Simulation summary

[r2SCAN meta-GGA] orthorhombic Ba2SiO4, (101) slab, terminated by 2 O over Ba, from the bulk band edges: electron affinity = -0.28 eV
[r2SCAN+rVV10] TiF4 in Pnma, no. 62, excess electron self-trapped as a small polaron: trapping energy = 1.07 eV, level below conduction band = 2.47 eV, distortion energy = 1.40 eV, hopping barrier = 0.31 eV
[r2SCAN with HSE06 band edges] Y2(CN2)3 in R-3c, Mn on Y's site: unpaired electrons (charge +1) = 3, unpaired electrons (charge 0) = 4, unpaired electrons (charge -1) = 5
[r2SCAN+rVV10 with HSE06 band edges] Ag2CdGeTeSe3 in Cm, no. 8, V_Ge center, in the growth that favours it most (remark: further charges may be stable): formation energy with Fermi level in mid gap = 2.16 eV